Simulation summary

Formula & Symmetry & Theory & Remark & ΔE$_f$ [eV/atom] \\
\hline
Al$_6$Sb$_5$As & Pm & WC & doubtful: it includes the strain energy of another functional's geometry & -0.2 \\